DFT results

crystal, symmetry, theory, Δn (HSE06), n_HSE06, lab value
silver tantalate, R-3c, "HSE06, on the structure from r2SCAN, of the electrons alone, at long wavelengths", 0.007, 2.306, -
tin monoxide, P2_13, "HSE06, on the structure from r2SCAN+rVV10, of the electrons alone, at long wavelengths", 0.000, 2.613, SnO (P4/nmm): refractive index 2.78 (at 589 nm)
PtSnSe, Pca21, "HSE06, on the structure from r2SCAN+rVV10, of the electrons alone, at long wavelengths", 0.087, 4.299, -
GdO6Ti2Tl, Pmn2_1, "HSE06, on the structure from r2SCAN, of the electrons alone, at long wavelengths", 0.062, 2.463, -
In3Li3PdPt3SnTi4, Cm, "HSE06, on the structure from r2SCAN+rVV10, of the electrons alone, at long wavelengths", 0.020, 4.371, -
orthorhombic perovskite cadmium titanate, Pnma, "HSE06, on the structure from r2SCAN, of the electrons alone, at long wavelengths", 0.018, 2.390, -
OsSiTe, P2_1/c, "HSE06, on the structure from r2SCAN+rVV10, of the electrons alone, at long wavelengths", 0.383, 3.917, -
TiSn9O20, C2/m, "HSE06, on the structure from r2SCAN, of the electrons alone, at long wavelengths", 0.117, 2.021, -
AsIrS, Pca2_1, "HSE06, on the structure from r2SCAN+rVV10, of the electrons alone, at long wavelengths", 0.030, 3.521, -
K3SrScTi3O10, Pm, "HSE06, on the structure from r2SCAN, of the electrons alone, at long wavelengths", 0.057, 1.792, -
lead(IV) sulfide, Pa-3, "HSE06, on the structure from r2SCAN+rVV10, of the electrons alone, at long wavelengths", 0.000, 2.814, -
CaSnTe2, C2/m, "HSE06, on the structure from r2SCAN+rVV10, of the electrons alone, at long wavelengths", 0.279, 3.542, -
B4O12Sr2TiZr, P-1, "HSE06, on the structure from r2SCAN, of the electrons alone, at long wavelengths", 0.162, 1.809, -
MoNb2O8, Cm, "HSE06, on the structure from r2SCAN+rVV10, of the electrons alone, at long wavelengths", 0.173, 2.347, -
Sn8Si4TeSe5S10, P1, "HSE06, on the structure from r2SCAN+rVV10, of the electrons alone, at long wavelengths", 0.303, 2.748, -
wurtzite indium antimonide, -, "HSE06, on the structure from r2SCAN+rVV10, of the electrons alone, at long wavelengths", 0.060, 3.635, InSb (F-43m): refractive index 3.9